Simulation summary

When Pb2TiO4 [I4/mmm] is calculated with DFT-HSE06, the volume per atom is 14.0 Å3/atom.
We ran sX-LDA on VS2 [P-3m1] (at the lattice parameters of SeS2) and found that its theoretical band gap is 0.00 eV.
When CdAsP [C2] (at 0.5 GPa) is calculated with DFT-r2SCAN, the DOS within ~0.2 eV of EF is 0.288 states/eV per atom.
We ran LDA (VWN) on CeZnIn [P63/mmc] and found that its DOS within ~0.2 eV of EF is 2.631 states/eV per atom, its spin polarization around the Fermi energy is 57.57 % and its largest atomic spin magnetic moment is 0.554 μ_B.
We ran DFT-PBEsol on VSn [P213] (at the lattice parameters of VGe) and found that its bulk modulus K is 326 GPa.
We ran SevenNet-0 (machine-learned potential) on AlGa3Si4O14 [P1] and found that its polycrystalline shear modulus in the Voigt-Reuss-Hill approximation is 64.43 GPa, its Hill Young's modulus EH is 162.0 GPa, its Poisson's ratio νH in the Hill approximation is 0.257, its longitudinal wave velocity of the polycrystalline aggregate is 7.197 km/s, its polycrystalline transverse sound velocity is 4.114 km/s and its Debye temperature ΘD from the average sound velocity is 605.6 K.
When Sr2CoPt3Si4 [P-4m2] is calculated with DFT-r2SCAN, the magnetic moment is 0.12 Bohr magnetons per atom.
We ran r2SCAN+D3(BJ) on C6N6O3 [P21/c] (pressure: 4 GPa) and found that its maximum first-shell N–neighbour separation r_max is 1.371 Å and its relative volume change is -16.77 %.
When SrPtTeO6 [P312] is calculated with N12, the bulk modulus K is 105 GPa.
When PtPd2Tl [P4/mmm] is calculated with PBEsol+DMFT, the largest lasting magnetic moment of any d shell in the paramagnetic regime is 0.038 μ_B, the largest instantaneous d-shell magnetic moment is 0.713 μ_B and the m*/m_band is 1.037.
When Al4NSb3 [Cm] is calculated with DFT-PBEsol, the formation energy is -0.06 eV atom⁻¹.
When PbTiGe2O7 [C2] is calculated with DFT-HSE06, the volume per atom is 13.0 Å3/atom.
We ran DFT-PBEsol on AuPd3 [Cmmm] (pressure: 3 GPa) and found that its volume per atom is 14.9 Å3/atom.
We ran DFT-HSE06 on Mg2SnSiN4 [I-42m] (pressure: 4.5 GPa) and found that its a is 4.462 Å, its unit cell dimension c is 9.393 Å, its crystal density is 4.465 g cm⁻³, its average nearest-neighbor distance ⟨dNN⟩ is 1.863 Å, its shortest Sn–neighbor distance in the first coordination shell is 2.062 Å and its maximum first-shell Sn–neighbour separation r_max is 2.062 Å.
We ran optB88-vdW on Al4Co5 [I4/mmm] (at the lattice parameters of Fe4Co5) (remark: doubtful) and found that its spin polarization around the Fermi energy is -46.27 %.
We ran optB88-vdW on beta-CrPO4 [Cmcm] (spins ferromagnetic) and found that its magnetic moment is 0.50 Bohr magnetons per atom.